Calculated properties

We ran r2SCAN + Boltzmann transport with a constant mean free path on Ti6O [P-31m] (r2SCAN structure) (remark: not checked against measurements) and found that its three-axis-averaged transverse orbital Δρ/ρ(0) at Bℓ = 100 T nm (ℓ the mean free path) is 1.1 %, its three-axis-averaged transverse orbital Δρ/ρ(0) at Bℓ = 1000 T nm (ℓ the mean free path) is 25 %, its three-axis-averaged longitudinal orbital magnetoresistance at Bλ = 100 T·nm is 0.62 % and its three-axis-averaged longitudinal orbital magnetoresistance at Bλ = 1000 T·nm is 11 %. When LaCo2B2 [I4/mmm] (r2SCAN structure) is calculated with r2SCAN + spin-orbit coupling + Boltzmann transport with a constant mean free path (remark: not checked against measurements), the three-axis-averaged transverse orbital Δρ/ρ(0) at Bℓ = 100 T nm (ℓ the mean free path) is 0.68 %, the three-axis-averaged transverse orbital Δρ/ρ(0) at Bℓ = 1000 T nm (ℓ the mean free path) is 19 %, the three-axis-averaged longitudinal orbital magnetoresistance at Bλ = 100 T·nm is 0.31 % and the three-axis-averaged longitudinal orbital magnetoresistance at Bλ = 1000 T·nm is 9.6 %. When Lu2Ni3Si5 [Ibam] (r2SCAN structure, axes c < a < b) is calculated with HSE06 + Boltzmann transport with a constant mean free path (remark: not checked against measurements), the three-axis-averaged transverse orbital Δρ/ρ(0) at Bℓ = 100 T nm (ℓ the mean free path) is 4.3 %, the three-axis-averaged transverse orbital Δρ/ρ(0) at Bℓ = 1000 T nm (ℓ the mean free path) is 92 %, the three-axis-averaged longitudinal orbital magnetoresistance at Bλ = 100 T·nm is 2.0 % and the three-axis-averaged longitudinal orbital magnetoresistance at Bλ = 1000 T·nm is 34 %. We ran LAK + Boltzmann transport with a constant mean free path on LaNiZn [P-62m] (r2SCAN-relaxed structure) (remark: not checked against measurements) and found that its three-axis-averaged transverse orbital Δρ/ρ(0) at Bℓ = 100 T nm (ℓ the mean free path) is 2.9 %, its three-axis-averaged transverse orbital Δρ/ρ(0) at Bℓ = 1000 T nm (ℓ the mean free path) is 56 %, its three-axis-averaged longitudinal orbital magnetoresistance at Bλ = 100 T·nm is 1.7 % and its three-axis-averaged longitudinal orbital magnetoresistance at Bλ = 1000 T·nm is 26 %. When WRh3 [P63/mmc] (r2SCAN-relaxed structure) is calculated with HSE06 + Boltzmann transport with a constant mean free path (remark: not checked against measurements), the three-axis-averaged transverse orbital Δρ/ρ(0) at Bℓ = 100 T nm (ℓ the mean free path) is 1.0 %, the three-axis-averaged transverse orbital Δρ/ρ(0) at Bℓ = 1000 T nm (ℓ the mean free path) is 34 %, the three-axis-averaged longitudinal orbital magnetoresistance at Bλ = 100 T·nm is 0.32 % and the three-axis-averaged longitudinal orbital magnetoresistance at Bλ = 1000 T·nm is 7.1 %. When Ag3BO3 [R32] (r2SCAN-relaxed structure) is calculated with LAK + Boltzmann transport with a constant mean free path (remark: not checked against measurements; its Fermi surface is small, so slight doping could change this greatly; the lattice has imaginary phonons at 295 K in one or more functionals), the three-axis-averaged transverse orbital Δρ/ρ(0) at Bℓ = 100 T nm (ℓ the mean free path) is 0.67 %, the three-axis-averaged transverse orbital Δρ/ρ(0) at Bℓ = 1000 T nm (ℓ the mean free path) is 41 %, the three-axis-averaged longitudinal orbital magnetoresistance at Bλ = 100 T·nm is 0.11 % and the three-axis-averaged longitudinal orbital magnetoresistance at Bλ = 1000 T·nm is 4.9 %. When V3GeN [Cmcm] (r2SCAN-relaxed structure, a < c < b) is calculated with r2SCAN + spin-orbit coupling + Boltzmann transport with a constant mean free path (remark: not checked against measurements; a lower, magnetic state may exist), the three-axis-averaged transverse orbital Δρ/ρ(0) at Bℓ = 100 T nm (ℓ the mean free path) is 2.3 %, the three-axis-averaged transverse orbital Δρ/ρ(0) at Bℓ = 1000 T nm (ℓ the mean free path) is 44 %, the three-axis-averaged longitudinal orbital magnetoresistance at Bλ = 100 T·nm is 0.78 % and the three-axis-averaged longitudinal orbital magnetoresistance at Bλ = 1000 T·nm is 14 %. When SrRh6As4 [P-6m2] (r2SCAN structure) is calculated with r2SCAN + Boltzmann transport with a constant mean free path (remark: not checked against measurements), the three-axis-averaged transverse orbital Δρ/ρ(0) at Bℓ = 100 T nm (ℓ the mean free path) is 1.3 %, the three-axis-averaged transverse orbital Δρ/ρ(0) at Bℓ = 1000 T nm (ℓ the mean free path) is 39 %, the three-axis-averaged longitudinal orbital magnetoresistance at Bλ = 100 T·nm is 0.70 % and the three-axis-averaged longitudinal orbital magnetoresistance at Bλ = 1000 T·nm is 15 %. We ran PBEsol + Boltzmann transport with a constant mean free path on NiSi [Pmmn] (r2SCAN-optimized geometry with lattice parameters a < b < c) (remark: not checked against measurements) and found that its three-axis-averaged transverse orbital Δρ/ρ(0) at Bℓ = 100 T nm (ℓ the mean free path) is 0.73 %, its three-axis-averaged transverse orbital Δρ/ρ(0) at Bℓ = 1000 T nm (ℓ the mean free path) is 30 %, its three-axis-averaged longitudinal orbital magnetoresistance at Bλ = 100 T·nm is 0.41 % and its three-axis-averaged longitudinal orbital magnetoresistance at Bλ = 1000 T·nm is 12 %. We ran r2SCAN + spin-orbit coupling + Boltzmann transport with a constant mean free path on Zr2CuSi4 [Cmcm] (r2SCAN cell and atomic positions, with b > a > c) (remark: not checked against measurements) and found that its three-axis-averaged transverse orbital Δρ/ρ(0) at Bℓ = 100 T nm (ℓ the mean free path) is 3.2 %, its three-axis-averaged transverse orbital Δρ/ρ(0) at Bℓ = 1000 T nm (ℓ the mean free path) is 82 %, its three-axis-averaged longitudinal orbital magnetoresistance at Bλ = 100 T·nm is 1.2 % and its three-axis-averaged longitudinal orbital magnetoresistance at Bλ = 1000 T·nm is 18 %. We ran PBEsol + Boltzmann transport with a constant mean free path on beta-PdH (r2SCAN-relaxed structure) (remark: not checked against measurements; the lattice has imaginary phonons at 295 K in one or more functionals) and found that its three-axis-averaged transverse orbital Δρ/ρ(0) at Bℓ = 100 T nm (ℓ the mean free path) is 0.041 %, its three-axis-averaged transverse orbital Δρ/ρ(0) at Bℓ = 1000 T nm (ℓ the mean free path) is 3.1 %, its three-axis-averaged longitudinal orbital magnetoresistance at Bλ = 100 T·nm is 0.095 % and its three-axis-averaged longitudinal orbital magnetoresistance at Bλ = 1000 T·nm is 8.4 %. When LiLaBi2 [P4/nmm] (r2SCAN-relaxed structure) is calculated with r2SCAN + Boltzmann transport with a constant mean free path (remark: not checked against measurements; without dispersion, so weakly bound layers or chains may lie too far apart), the three-axis-averaged transverse orbital Δρ/ρ(0) at Bℓ = 100 T nm (ℓ the mean free path) is 3.1 %, the three-axis-averaged transverse orbital Δρ/ρ(0) at Bℓ = 1000 T nm (ℓ the mean free path) is 72 %, the three-axis-averaged longitudinal orbital magnetoresistance at Bλ = 100 T·nm is 1.8 % and the three-axis-averaged longitudinal orbital magnetoresistance at Bλ = 1000 T·nm is 25 %. When Hf5CuPb3 [P63/mcm] (r2SCAN-relaxed structure) is calculated with HSE06 + Boltzmann transport with a constant mean free path (remark: not checked against measurements), the three-axis-averaged transverse orbital Δρ/ρ(0) at Bℓ = 100 T nm (ℓ the mean free path) is 3.6 %, the three-axis-averaged transverse orbital Δρ/ρ(0) at Bℓ = 1000 T nm (ℓ the mean free path) is 59 %, the three-axis-averaged longitudinal orbital magnetoresistance at Bλ = 100 T·nm is 1.9 % and the three-axis-averaged longitudinal orbital magnetoresistance at Bλ = 1000 T·nm is 24 %. We ran PBEsol + Boltzmann transport with a constant mean free path on Al6Re [Cmcm] (geometry optimized at the r²SCAN level, axis convention b < a < c) (remark: not checked against measurements) and found that its three-axis-averaged transverse orbital Δρ/ρ(0) at Bℓ = 100 T nm (ℓ the mean free path) is 1.3 %, its three-axis-averaged transverse orbital Δρ/ρ(0) at Bℓ = 1000 T nm (ℓ the mean free path) is 29 %, its three-axis-averaged longitudinal orbital magnetoresistance at Bλ = 100 T·nm is 0.53 % and its three-axis-averaged longitudinal orbital magnetoresistance at Bλ = 1000 T·nm is 13 %. When Li2Sr3 [P42/mnm] (r2SCAN-relaxed structure) is calculated with HSE06 + Boltzmann transport with a constant mean free path (remark: not checked against measurements; the structure isn't fully relaxed), the three-axis-averaged transverse orbital Δρ/ρ(0) at Bℓ = 100 T nm (ℓ the mean free path) is 9.8 %, the three-axis-averaged transverse orbital Δρ/ρ(0) at Bℓ = 1000 T nm (ℓ the mean free path) is 150 %, the three-axis-averaged longitudinal orbital magnetoresistance at Bλ = 100 T·nm is 6.0 % and the three-axis-averaged longitudinal orbital magnetoresistance at Bλ = 1000 T·nm is 52 %. We ran HSE06 + Boltzmann transport with a constant mean free path on Zr2NiP [P21/m] (r2SCAN structure, axes b < a < c) (remark: not checked against measurements) and found that its three-axis-averaged transverse orbital Δρ/ρ(0) at Bℓ = 100 T nm (ℓ the mean free path) is 1.6 %, its three-axis-averaged transverse orbital Δρ/ρ(0) at Bℓ = 1000 T nm (ℓ the mean free path) is 39 %, its three-axis-averaged longitudinal orbital magnetoresistance at Bλ = 100 T·nm is 0.67 % and its three-axis-averaged longitudinal orbital magnetoresistance at Bλ = 1000 T·nm is 18 %. When SrGa2 [P6/mmm] (r2SCAN-relaxed structure) is calculated with LAK + Boltzmann transport with a constant mean free path (remark: not checked against measurements), the three-axis-averaged transverse orbital Δρ/ρ(0) at Bℓ = 100 T nm (ℓ the mean free path) is 0.42 %, the three-axis-averaged transverse orbital Δρ/ρ(0) at Bℓ = 1000 T nm (ℓ the mean free path) is 18 %, the three-axis-averaged longitudinal orbital magnetoresistance at Bλ = 100 T·nm is 0.093 % and the three-axis-averaged longitudinal orbital magnetoresistance at Bλ = 1000 T·nm is 4.2 %. We ran r2SCAN + Boltzmann transport with a constant mean free path on Zr9Pt11 [I4/m] (r2SCAN structure) (remark: not checked against measurements) and found that its three-axis-averaged transverse orbital Δρ/ρ(0) at Bℓ = 100 T nm (ℓ the mean free path) is 3.9 %, its three-axis-averaged transverse orbital Δρ/ρ(0) at Bℓ = 1000 T nm (ℓ the mean free path) is 89 %, its three-axis-averaged longitudinal orbital magnetoresistance at Bλ = 100 T·nm is 1.8 % and its three-axis-averaged longitudinal orbital magnetoresistance at Bλ = 1000 T·nm is 28 %. When K2Au3 [Immm] (r2SCAN-optimized geometry with lattice parameters a < b < c) is calculated with HSE06 + Boltzmann transport with a constant mean free path (remark: not checked against measurements), the three-axis-averaged transverse orbital Δρ/ρ(0) at Bℓ = 100 T nm (ℓ the mean free path) is 1.0 %, the three-axis-averaged transverse orbital Δρ/ρ(0) at Bℓ = 1000 T nm (ℓ the mean free path) is 28 %, the three-axis-averaged longitudinal orbital magnetoresistance at Bλ = 100 T·nm is 0.38 % and the three-axis-averaged longitudinal orbital magnetoresistance at Bλ = 1000 T·nm is 8.6 %. We ran LAK + Boltzmann transport with a constant mean free path on Li2CdGe [Fm-3m] (r2SCAN structure) (remark: not checked against measurements; the lattice has imaginary phonons at 295 K in one or more functionals) and found that its three-axis-averaged transverse orbital Δρ/ρ(0) at Bℓ = 100 T nm (ℓ the mean free path) is 1.8 %, its three-axis-averaged transverse orbital Δρ/ρ(0) at Bℓ = 1000 T nm (ℓ the mean free path) is 37 %, its three-axis-averaged longitudinal orbital magnetoresistance at Bλ = 100 T·nm is 1.4 % and its three-axis-averaged longitudinal orbital magnetoresistance at Bλ = 1000 T·nm is 15 %. When Mg3In [P63/mmc] (r2SCAN-relaxed structure) is calculated with LAK + Boltzmann transport with a constant mean free path (remark: not checked against measurements), the three-axis-averaged transverse orbital Δρ/ρ(0) at Bℓ = 100 T nm (ℓ the mean free path) is 5.0 %, the three-axis-averaged transverse orbital Δρ/ρ(0) at Bℓ = 1000 T nm (ℓ the mean free path) is 86 %, the three-axis-averaged longitudinal orbital magnetoresistance at Bλ = 100 T·nm is 2.6 % and the three-axis-averaged longitudinal orbital magnetoresistance at Bλ = 1000 T·nm is 31 %. When YRh2 [Fd-3m] (r2SCAN structure) is calculated with LAK + Boltzmann transport with a constant mean free path (remark: not checked against measurements), the three-axis-averaged transverse orbital Δρ/ρ(0) at Bℓ = 100 T nm (ℓ the mean free path) is 2.6 %, the three-axis-averaged transverse orbital Δρ/ρ(0) at Bℓ = 1000 T nm (ℓ the mean free path) is 63 %, the three-axis-averaged longitudinal orbital magnetoresistance at Bλ = 100 T·nm is 0.77 % and the three-axis-averaged longitudinal orbital magnetoresistance at Bλ = 1000 T·nm is 14 %. We ran PBEsol + Boltzmann transport with a constant mean free path on Mo5Ge3C [P63/mcm] (r2SCAN-relaxed structure) (remark: not checked against measurements) and found that its three-axis-averaged transverse orbital Δρ/ρ(0) at Bℓ = 100 T nm (ℓ the mean free path) is 2.3 %, its three-axis-averaged transverse orbital Δρ/ρ(0) at Bℓ = 1000 T nm (ℓ the mean free path) is 60 %, its three-axis-averaged longitudinal orbital magnetoresistance at Bλ = 100 T·nm is 1.1 % and its three-axis-averaged longitudinal orbital magnetoresistance at Bλ = 1000 T·nm is 19 %. We ran LAK + Boltzmann transport with a constant mean free path on CaPtGe [Pnma] (geometry optimized at the r²SCAN level, axis convention b < a < c) (remark: not checked against measurements) and found that its three-axis-averaged transverse orbital Δρ/ρ(0) at Bℓ = 100 T nm (ℓ the mean free path) is 2.1 %, its three-axis-averaged transverse orbital Δρ/ρ(0) at Bℓ = 1000 T nm (ℓ the mean free path) is 36 %, its three-axis-averaged longitudinal orbital magnetoresistance at Bλ = 100 T·nm is 0.78 % and its three-axis-averaged longitudinal orbital magnetoresistance at Bλ = 1000 T·nm is 17 %.